Computed values

Crystal	Space group	Case	Method	Remark	Specific surface energy [J/m2]
Mg2HgZnTe4 (magnesium mercury zinc telluride)	P3m1	(11-20)-oriented surface, 11.2 Å slab	SG4	doubtful: it includes the strain energy of another functional's geometry	0.22
Ta-V-Rh compound Ta3V3Rh2	R32	(10-10)-oriented surface, 4.0 Å slab	r²SCAN+SOC	doubtful: it includes the strain energy of another functional's geometry	2.95